r2SCAN predicts that PbCu(CO3)2 (space group P-1) has a hole mass mh at 13° off the b-axis of 2.4 m_e, an effective hole mass 22° away from the [10−1] direction of 3.5 m_e and an effective hole mass 13° away from the [1−11] direction of 10 m_e. r2SCAN gives Cu4Zn3Ga (space group P4/mmm) an electronic DOS at the Fermi energy of 0.22 per eV per atom. r2SCAN+rVV10 predicts that CaBiCuSe3 (space group P21/m) has a stiffness coefficient c46 of 0.4 GPa. r2SCAN predicts that ZrTi2Cu2Zn2 (space group C2/m) has a plasma frequency ωp of 2.40 eV, an RMS Fermi velocity of 2.42 ×10⁵ m/s, a ρ·λ of 22.1 ×10⁻¹⁶ Ω m², a smallest principal plasma frequency of 2.25 eV, a maximum plasma energy ħω_p of 2.62 eV and a best-axis ρλ of 18.6 ×10⁻¹⁶ Ω m². r2SCAN+rVV10 gives TlPtH2Cl8 (space group C2/m) a total magnetic moment per atom of 0.00 μ_B/atom. r2SCAN gives TiNbCrMn (space group F-43m) an Im ε_inter at ħω = 3 eV of 27 and an Im ε_inter at ħω = 5 eV of 14. r2SCAN gives Hf6NiSn2 (space group P-62m) a Hf 5d orbital occupancy per atom of 3.1, a centroid of the occupied Hf 5d PDOS (EF = 0) of -1.77 eV, a Ni 3d orbital occupancy per atom of 8.7, a centroid of the occupied Ni 3d PDOS (EF = 0) of -2.78 eV, a Sn 5s orbital occupancy per atom of 1.3 and a centroid of the occupied Sn 5s PDOS (EF = 0) of -8.11 eV. r2SCAN predicts that PbCu2(TeO3)2Cl2 (space group P21) has a bulk modulus of 47 GPa. HSE06 gives zinc metagermanate (ZnGeO3) (space group Pmma) a calculated Eg (direct) of 2.96 eV and a bandgap calculated with spin–orbit coupling (SOC) of 2.96 eV. r2SCAN gives Y2FeAl4Ge2 (space group I4/mmm) an electronic DOS at the Fermi energy of 0.36 per eV per atom. r2SCAN gives AgRuCl6 (space group R-3) an Ag 4d orbital occupancy per atom of 9.8, an occupied Ag 4d band center relative to the valence band maximum of -2.20 eV, a Ru 4d orbital occupancy per atom of 6.1, an occupied Ru 4d band center relative to the valence band maximum of -3.77 eV, a Cl 3p orbital occupancy per atom of 5.3 and an occupied Cl 3p band center relative to the valence band maximum of -2.37 eV. r2SCAN+rVV10 predicts that Nb4S9Br8 (space group I4mm) has an energy above the hull (EAH) of 42 meV atom⁻¹, a cohesive energy of 4.09 eV per atom and a theoretical density of 3.80 g/cm³.